[GGA-PBEsol] diffusion of the O self-interstitial along the (101) twin boundary in monoclinic HfO2, charge -2 (remark: the same calculation in r2SCAN missed its lab check; no finite-size charge correction): [010] migration barrier = 0.68 eV, [1̄01] migration barrier = 0.56 eV, lowest-direction migration energy relative to bulk = 0.34 eV
[HSE06 on r²SCAN+rVV10 geometries] GaN in the flat-layer P6_3/mmc-type hexagonal structure (planarity imposed), with Ca on 8.33% and Ti on 8.33% of cation sites, clamped to the wurtzite phase's (0001) plane at +2% biaxial strain, one quasi-random Ga40Ca4Ti4N48 cell (remark: not checked against measurements): ΔE vs. wurtzite film = 371.5 meV per formula unit
[harmonic transition-state theory on r²SCAN+rVV10//rev-vdW-DF2] the reaction Ta(NH3)Br5* → TaBr5* + NH3* on N-terminated ε-TaN(10-11) (remark: the same calculation in rev-vdW-DF2 missed its lab check on barriers; the path may rise further; only an estimate, as no saddle converged; a reactant or product has no intact minimum; further bonds break past the saddle): decadic logarithm of the forward rate coefficient in s⁻¹ at 200 °C = 11.5, decadic logarithm of the forward rate coefficient in s⁻¹ at 300 °C = 11.7, decadic logarithm of the forward rate coefficient in s⁻¹ at 400 °C = 11.9
[LAK on r²SCAN geometries] Ga-Zn-O in the amorphous phase (Ga:Zn at. ratio 1:2), O atom (bonded to 1 Ga and 4 Zn; to 1 Ga and 3 Zn without the defect; 3.38 Å from the defect) at interstitial H (charge +1; as a hydroxyl; nearest metals Ga at 2.5 Å, Zn at 2.5 Å, Zn at 2.8 Å, Ga at 3.0 Å and Zn at 3.3 Å) (remark: such values missed their lab check; a learned potential made the glass; includes a lasting rearrangement of the glass): ¹⁷O QCC (C_Q) = -1.31 MHz
[rev-vdW-DF2 on r²SCAN+rVV10 geometries] one V atom on suspended single-layer 1H-MoSe₂ with two adjacent Se2 double vacancies, each an empty column (remark: the same calculation in r2SCAN+rVV10 missed its lab check): adsorption energy at the most stable site, relative to the isolated atom (positive = bound) = 5.05 eV, relative energy of the permeation transition state (reference: isolated atom) = -4.36 eV, energy relative to an adatom on the pristine sheet at its deepest site = -2.89 eV, energy of the penetration transition state referenced to the adatom on the pristine sheet = -2.20 eV
[r²SCAN+rVV10] otherwise unpassivated Ge(001)-(2×1), reaction SiH2CH3* → SiH(CH3)* + H* (decomposition of an adsorbed fragment; the group's H moves to a surface Ge atom that is two bonds from its site, and its Si atom bonds to a surface Ge atom that is two bonds from its site) at the two atoms of one dimer (Ge-SiH2CH3 and Ge-H), 2.56 nm² cell (remark: not checked against measurements): energy of reaction = 0.09 eV, reaction energy into the product at the optimal site identified = -0.23 eV
[r2SCAN meta-GGA] Si₃Ge:Zn (P-4m2, [Zn] = 7.5×10²⁰ cm⁻³, 2.08% of Si sites), ordered alloy, periodic array of neutral dopants, site beside 2 Si and 2 Ge, at the undoped r2SCAN lattice, site symmetry mm2, no spin-orbit coupling (remark: not checked against measurements; another form is close in energy, and other methods may prefer it): ΔE_VBM (doped minus undoped, host cores aligned) = 0.237 eV, unfolded spectral weight of the valence band maximum = 86 %, zinc character of the valence band edge = 5.6 %, doping-induced conduction band edge shift (aligned at the host cores) = 0.081 eV, CBM spectral weight = 97 %, fraction of the conduction band edge state on zinc = 1.1 %
[r²SCAN+rVV10] amorphous SrTiO3, reaction Ti-O + H2 → Ti-H + H-O of one molecule with one Ti-O bond, at one 1.79 Å bond picked for a low transition state, with the attacked Ti bonded to 5 O, and the leaving O to 1 Ti and 3 Sr at angles of 108°, 119° and 131° to the bond, with the molecule beside it, before it reacts (remark: a learned potential made the glass; other bonds change too): Bader atomic charge Q of the attacked titanium centre = 2.20 e, Bader charge on the leaving O atom = -1.30 e, QTAIM charge of the molecule's attacking H atom = -0.04 e, transferred-H Bader charge = 0.01 e
[RPBE-D3(0) on r²SCAN+rVV10 geometries] one H2 molecule on free-standing monolayer 1H-MoS2 with a vacancy of one Mo and three of its S neighbours (cut from the upper face) (remark: r2SCAN+rVV10 missed its lab check on the few such cases measured; the defect has reconstructed, with an atom moved to another site): physisorption energy on the upper side, negative if bound = -0.081 eV
[LC-ωPBE-D3(BJ)/SMD//B3LYP-D4] the aqueous cleavage of the Ge-Ge bond of Ge(GeH3)(OH)F-GeH3 (a cluster model of germanium) by OH⁻, 3 further explicit waters, etchant at 1 mol/L, associative path (remark: this method missed its lab check): Gibbs free energy of the product complex relative to the separated reactants at 25 °C = -20.5 kJ/mol
[r2SCAN meta-GGA] indium diffusion along the (112̄1)[11̄00] symmetric tilt grain boundary in hexagonal close-packed ruthenium (remark: this method missed its lab check): sum of migration energy along [11̄00] and any defect formation energy = 3.19 eV, sum of migration energy along [112̄6̄] and any defect formation energy = 3.21 eV, activation energy in the easiest direction minus the bulk value = -1.58 eV, minimum Q_gb plus segregation energy, relative to lattice diffusion = -2.12 eV
[PBE0-D3(BJ)//ωB97X-D3(BJ)] the gas-phase ion-pair formation e⁻ + MoCl(NCMe)2 → Mo(NCMe)2⁺ (rearranged) + Cl⁻ + e⁻, NCMe: acetonitrile (remark: not checked against measurements): 0 K thermochemical limit for the reaction = 6.43 eV